| crystal | space group | case | theory | remark | result |
|---|---|---|---|---|---|
| an interstitial O2 molecule in amorphous In-Ga-Zn oxide (In:Ga:Zn = 1:3:6) | - | Fermi level at the conduction band minimum, against O2 gas | DFT-r2SCAN | a learned potential made the glass; not checked against measurements, and a related check on crystals missed; without dispersion | standard deviation of the energy of formation at charge 0 across sites neighbouring voids 0.33 eV; standard deviation of the energy of formation at charge -1 across sites neighbouring voids 0.22 eV; standard deviation of the energy of formation at charge -2 across sites neighbouring voids 0.43 eV |
| amorphous Al2O3 on SnO(001) | - | mean line of the regular O atoms inside the SnO in a stack | HSE06 ΔSCF on HSE06+D3(BJ) geometries | one small model of the interface | binding energy E_b of oxygen 1s electrons from the top of the SnO valence band, anchored to one experimental line 530.23 eV |
| Si0.5Ge0.5(100) slab with one Si-bound OH and one Ge-bound H per dimer, alternating between the two sides of the row | - | - | HSE06 ΔSCF on r2SCAN+rVV10 geometries | one random arrangement of the alloy | interior Si 2p3/2 XPS peak position (ca. 6 Å deep) on a vacuum-referenced binding-energy scale calibrated with one measured line 103.74 eV |
| M-phase (P21/c) Hf0.5Zr0.5O2 (001) film with 4 layers of metal ions and vacuum on both sides | - | alternating Hf and Zr planes, 2 H2O adsorbed per 27 Å² cell on each surface | r2SCAN+rVV10 | not checked against measurements; sensitive to the arrangement of H | magnitude of the vacuum-level offset between the two faces 0.18 eV; ionisation energy change ΔIE from the bare film (bulk band-edge reference, two-face average) -1.39 eV |
| gas-phase dissociative electron attachment e⁻ + SbEt3 → SbEt2⁻ + C2H5 | - | - | r2SCAN-D4//ωB97X-D3(BJ) | not checked against measurements | thermodynamic threshold (T = 0 K) 1.20 eV |
| wurtzite-structure Al0.83Sc0.17N with 16.7% of its cation sites occupied by La | - | fully relaxed, single Al32Sc8La8N48 SQS | DFT-PBEsol | the same calculation in r2SCAN+rVV10 missed its lab check | k_t^2 13.4 % |
| amorphous In-Ga-Zn-O (In:Ga:Zn = 2:1:1) | - | O atom (bonded to 2 In and 1 Ga at 1.81 to 2.12 Å), melt-quench model no. 6, without defects | r2SCAN with semicore states | such values missed their lab check; a learned potential made the glass | nuclear quadrupole coupling constant C_Q of ¹⁷O 5.54 MHz |
| gas-phase reaction BHCl2 → BCl2 + H | - | - | r2SCAN-D4//PBE0-D3(BJ) | not checked against measurements | enthalpy of reaction at 298 K 414.4 kJ/mol |
| the coherent interface of Cu(111) with Ru(0001) | - | matched at 1:1 surface cells, rotated by 0°, Ru strained by -6.5% and -6.5% | DFT-r2SCAN | this method missed its lab check; an idealized interface; the partner is strained, as a thick film wouldn't be; a lower structure may exist; the partner has distorted | adhesion work 3.60 J/m2 |
| the aqueous equilibrium [Ga(H2O)6]³⁺ + C3H5O3⁻ ⇌ [Ga(C3H5O3)(H2O)4]²⁺ + 2 H2O | - | ligand, in any protonation state: L-lactate | ωB97M-V/C-PCM//B3LYP-D4 with no outer waters | the same calculation in ωB97M-V/SMD missed its lab check | common logarithm of the equilibrium binding constant at 25 °C 19.1 |
| gaseous Hf(OEt) | - | name: ethoxohafnium | ωB97M-V//ωB97X-D3(BJ) | not checked against measurements; spin-contaminated | first vertical ionization energy 6.20 eV |
| amorphous HfO2 with 6.7×10¹⁴ OH/cm² | - | reaction Hf(NMe2)4 → HfC8H24N4(H)* (in which the surface's O-H bond parts, with what it took from the surface in brackets; Hf(NMe2)4 = tetrakis(dimethylamido)hafnium) at a full inhibitor layer of methoxytrimethylsilane (bound by SiMe3(OMe) + H* → SiC3H9* + CH4O; 2.5 per nm²), cell footprint 1.19 nm² | HSE06-D3(BJ)//r2SCAN+rVV10 | not checked against measurements; a product has no bond to the surface, and might desorb; one patch of a glass that a learned potential made | reaction energy before product desorption, relative to the separated reactants -0.82 eV |
| titanium (Ti) | P63/mmc, #194 | Ga_Ti at the prismatic ⟨a⟩ edge dislocation, Burgers vector b = 1/3⟨11-20⟩, dislocation line ∥ [0001], glide plane (1-100), defect spacing along the line 9.2 Å | RPBE on PBEsol geometries | the same calculation in r2SCAN missed its lab check in other metals | defect–dislocation binding energy, positive for attraction 0.37 eV |
| gaseous WSF3 | - | name: trifluorosulfidotungsten | ωB97M-V//ωB97X-D3(BJ) | - | W 5d weight in the hole orbital created by vertical ionization 57 %; S 3p weight in the hole orbital created by vertical ionization 17 %; F 2p weight in the hole orbital created by vertical ionization 13 %; W 6s weight in the hole orbital created by vertical ionization 10 %; root-mean-square (RMS) radius of the orbital from which the electron is removed in vertical ionization 1.6 Å |
| CH2CO* → CH2* + CO* on Mo(110) | - | - | r2SCAN+rVV10//rev-vdW-DF2 | not checked against measurements | energy of reaction with all species adsorbed separately -0.12 eV |
| vapor-phase ligand metathesis of TaCl5 with AlI3 giving TaCl4I and AlClI2 | - | - | collision-limit rate theory on CCSD(T)//ωB97X-D3(BJ) | not checked against measurements; no saddle was found, and the real rate may be far lower | upper bound on log10(k_∞/cm³ molecule⁻¹ s⁻¹) at 100 °C -9.8; upper bound on log10(k_∞/cm³ molecule⁻¹ s⁻¹) at 200 °C -9.8; upper bound on log10(k_∞/cm³ molecule⁻¹ s⁻¹) at 300 °C -9.7; upper bound on log10(k_∞/cm³ molecule⁻¹ s⁻¹) at 400 °C -9.7 |
| a free-standing (001) film of 6 cation layers cut from polar orthorhombic (Pca21) ZrO2 | - | polar axis c, with 1 × (3 O replaced by 2 N) on each face per 27 Å² cell, faces named by its polarization as cut | r2SCAN+rVV10 | not checked against measurements; the film left that phase as it relaxed, and what it became depends on the search | mean cation–anion bond length in cation layer 1 (numbered from the positively polarized face) 2.092 Å; mean cation–anion bond length in cation layer 2 (numbered from the positively polarized face) 2.147 Å; mean cation–anion bond length in cation layer 3 (numbered from the positively polarized face) 2.127 Å; mean cation–anion bond length in cation layer 4 (numbered from the positively polarized face) 2.135 Å; mean cation–anion bond length in cation layer 5 (numbered from the positively polarized face) 2.149 Å; mean cation–anion bond length in cation layer 6 (numbered from the positively polarized face) 2.083 Å |
| clean W(110) surface | - | reaction Mo(NtBu)2(NMe2)2 → Mo(NtBu)2(NMe2)* + NMe2* (Mo(NtBu)2(NMe2)2 = bis(tert-butylimido)bis(dimethylamido)molybdenum) at a full inhibitor layer of bis(dimethylamino)dimethylsilane (bound by SiMe2(NMe2)2 → SiC4H12N* + C2H6N*; 1.3 per nm²), less one molecule per cell,, cell footprint 1.48 nm² | rev-vdW-DF2//r2SCAN+rVV10 | not checked against measurements; the inhibitors move aside, over an unknown barrier | reaction energy before product desorption, relative to the separated reactants -3.37 eV |
| diamond cubic Si | Fd-3m | interstitial Co, charge +1, spin 1, about Td symmetry, nucleus: Si with 4 Si at 2.35 to 2.36 Å, 4.73 Å from the atom with the most spin, mean of 4 alike | PBEsol on HSE06 geometries | the isotropic part lacks core polarization | ²⁹Si isotropic hf coupling (A_xx + A_yy + A_zz)/3 0.65 MHz; ²⁹Si anisotropic HFCC A_aniso (A∥ = A_iso + 2A_aniso) -0.08 MHz |
| Se substitutional at the Hf site of freestanding single-layer 1T-HfSe2 | - | - | r2SCAN+rVV10+SOC | such values missed their lab check | transition level (0/2-) above E_v 1.03 eV; transition level (0/2-) below E_c -0.25 eV; defect level ε(0/-2) with respect to the vacuum level -4.68 eV |
| the gas-phase reaction [YPh3]2 → 2 YPh3 | - | - | PBE0-D3(BJ) | not checked against measurements | Δ_dissH(298 K) 288.8 kJ/mol; ΔS_rxn at 298 K and 1 bar 231 J/(mol K) |
| HF-treated TiO2 anatase (101) (bare before treatment, 2.6 HF/nm² adsorbed) | - | reaction HF(g) → HF(surface, split or whole), simulation cell with a 1.16 nm² cross-section parallel to the surface | rev-vdW-DF2//r2SCAN+rVV10 | not checked against measurements | average reaction energy from zero to this coverage -1.14 eV; average reaction energy from 1.7 per nm² to this coverage -1.17 eV |
| the reaction MoO2Br2* + H* → MoO2Br* + HBr* on Si-terminated tetragonal MoSi2(112) | - | - | harmonic transition-state theory on RPBE//rev-vdW-DF2 | the surface itself rearranges | log10 of the reverse rate constant in s⁻¹ at 300 °C, per site at unit coverages 6.5 |
| amorphous In-Ga-Zn-O (In:Ga:Zn = 1:1:4) | - | In atom (neighbours O at 2.09, 2.11, 2.12, 2.13 and 2.21 Å; nearest metal Zn at 2.98 Å; 3.13 Å from the defect) at interstitial H (charge 0; as H on metal; nearest metals Zn at 1.8 Å, Zn at 1.8 Å, Ga at 3.1 Å, In at 3.1 Å and Zn at 3.2 Å) | HSE06 on r2SCAN geometries | a learned potential made the glass; the structure isn't a minimum in HSE06; this form is never the stable one in HSE06 | s-orbital spin population in the atom's PAW sphere -0.002 electrons; p-electron spin moment of the atom within its PAW sphere -0.002 electrons; d-projected spin population within the atomic PAW sphere -0.001 electrons |
| hydrogen interstitial defect in amorphous In-Ga-Zn oxide of metal composition In:Ga:Zn = 4:1:1 | - | total charge -1, r(H–Zn) = 1.65 Å, r(H–Ga) = 1.74 Å, r(H···O) = 2.40 Å to the nearest O | DFT-r2SCAN | a learned potential made the glass; this method's wavenumbers just missed their lab check | highest-frequency H vibrational mode (harmonic) 1648 cm^-1; net Bader charge of H -0.48 e |
| a-InGaZnO4 at a low density of 5.53 g/cm³ | - | O atom (neighbours Ga at 1.89 Å (which has 4 O), Zn at 1.95 Å (4 O), In at 2.18 Å (5 O), Zn at 2.21 Å (4 O); 2.48 Å from the defect) at an O vacancy holding one H (charge +1; as H on metal; the missing O was bonded to 1 Ga and 2 Zn; nearest metals Zn at 2.1 Å, Ga at 2.2 Å, Zn at 2.5 Å, Zn at 3.3 Å and Ga at 3.8 Å) | HSE06 on r2SCAN geometries | such values missed their lab check; a learned potential made the glass; includes a lasting rearrangement of the glass | nuclear quadrupole coupling constant C_Q of ¹⁷O 2.82 MHz; asymmetry parameter η of the electric field gradient tensor 0.82 |
| gaseous GeMe(OH) | - | name: hydroxo(methyl)germanium | binary-encounter-Bethe (BEB) theory on Hartree-Fock orbitals with an ωB97M-V threshold | not checked against measurements | maximum total electron-impact ionization cross section 8.24 Å²; E(σ_max) for electron-impact ionization 71 eV |
| self-trapped holes (a peroxide at charge +2) in amorphous In2O3 | - | mean over sites at the top of the valence band, Fermi level at the conduction band minimum, against the perfect film | DFT-r2SCAN | a learned potential made the glass; not checked against measurements, and a related check on crystals missed | formation energy in charge state +2 1.76 eV |
| P in place of Co at the Σ = 5 (310) symmetric tilt grain boundary (tilt axis [001]) in fluorite CoSi2 | - | area per solute atom of 0.89 nm² | DFT-r2SCAN | not checked against measurements; the host has moments that may be an artifact; the fracture surfaces are metastable | free-surface minus interface segregation energy per solute atom (Rice-Wang, negative = embrittling), with the most stable site on either fracture surface -2.34 eV; work of separation with solute minus that without, per area (solute at the most stable site of either fracture surface) -0.42 J/m2; surface binding energy of the solute with respect to a substitutional site in bulk CoSi2, most stable site on either fracture surface, negative for binding -2.93 eV |
| HNiPr2 adsorbed on the α-cristobalite SiO2 (101) surface (4.9 single silanols nm⁻²) | - | non-dissociative adsorption, θ = 0.61 nm⁻² | HSE06-D3//r2SCAN+rVV10 | the same calculation in r2SCAN+rVV10 missed its lab check | adsorption energy E_ads (negative = exothermic) -1.02 eV |
| amorphous hydrogenated silicon carbonitride (a-SiCN:H) containing 21 at.% hydrogen (Si46N32C26H28 model) | - | one CH4 molecule, bottleneck of one supercell, Si10C4N6 ring, centered 1.18 Å from the nearest atom of the pristine host, shortest guest–host distance 1.65 Å for H···H | PBE0-D3(BJ) on r2SCAN+rVV10 geometries | not checked against measurements; the glass is a bond-switching model; for the intact gas, which may also react with the glass | bottleneck energy of the easiest permeation path through the glass, relative to the permeant in vacuum 2.63 eV; E_TS − E_min for diffusion (TS: highest point of the easiest path through the glass, min: lowest-energy site) 2.55 eV |
| gaseous MoO2(NH2)⁺ | - | singlet, cation of: amidodioxomolybdenum | ωB97X-D3(BJ) | - | Hirshfeld partial charge on molybdenum 1.30 e; net charge on each O atom from Hirshfeld population analysis -0.22 e; total Hirshfeld charge of the coordinated NH2 group 0.13 e |